Simulation summary

* Zr-Ru-Au compound Zr₃Ru₂Au (P4/mmm): DFT (r2SCAN) resistivity times mean free path along worst axis 19.5 ×10⁻¹⁶ Ω m²
* Pd6In2B (P4/mmm): DFT (r2SCAN) mean Bader charge (Pd) -0.30 e, mean Bader charge (In) 0.79 e, mean Bader charge (B) 0.24 e
* Sc-Ru-Au compound Sc₂RuAu (P4/mmm): DFT (r2SCAN) volume 18 Å³ per atom
* lanthanum ruthenium gallium germanide La₃RuGa₃Ge₂ (P-62m), 99Ru Mössbauer effect: DFT (r2SCAN) isomer shift against Ru metal (Ru) -0.31 mm/s, quadrupole coupling (Ru) -0.23 mm/s, field gradient Vzz (Ru) -2.93 ×10²¹ V/m², field gradient's asymmetry (Ru) 0.00
* Sc-Ti-Pd compound Sc₂TiPd₉ (P4/mmm): DFT (r2SCAN) unscreened plasma energy of free electrons 3.88 eV, lowest plasmon 9.17 eV, sunlight absorbed by an opaque piece 43 %, daylight through a 10 nm film 14 %, width of hyperbolic range 0.00 eV, mean interband ε2 from 800 to 2500 nm 15
* K2AuI (P21/m): r2SCAN+rVV10 field gradient Vzz (I) 4.29 ×10²¹ V/m², field gradient's asymmetry (I) 0.32, quadrupole coupling size (I) 71.4 MHz, highest NQR line (I) 21.0 MHz
* sodium cadmium oxide Na₁₄Cd₂O₉ (P-3): DFT (r2SCAN) mean Bader charge (Na) 0.83 e, mean Bader charge (Cd) 0.98 e, mean Bader charge (O) -1.51 e
* Li₂TlPSe₄ (I-42m): r2SCAN+rVV10 elastic constant (C11) 55.5 GPa, elastic constant (C12) 30.2 GPa, elastic constant (C13) 19.1 GPa, elastic constant (C33) 34.9 GPa, elastic constant (C44) 11.8 GPa, elastic constant (C66) 22.2 GPa
* Sr3Ca2LaTe6 (C2/m): r2SCAN+rVV10 volume 35 Å³ per atom
* copper titanium nitride CuTi₈N₄ (C2/m): DFT (r2SCAN) formation energy -1.3 eV per atom
* Y-Cu-In compound Y₂Cu₂In₃ (C2/m): DFT (r2SCAN) unscreened plasma energy of free electrons 3.78 eV, least unscreened plasma energy over polarisations 3.16 eV, lowest plasmon 12.59 eV, plasmonic quality −ε1/ε2 at 633 nm 0.33, sunlight absorbed by an opaque piece 39 %, daylight through a 10 nm film 27 %
* Ca-Au-Zn compound CaAu₂Zn₁₀ (Fmmm): DFT (r2SCAN) permittivity at 633 nm (ε1) -19, permittivity at 633 nm (ε2) 18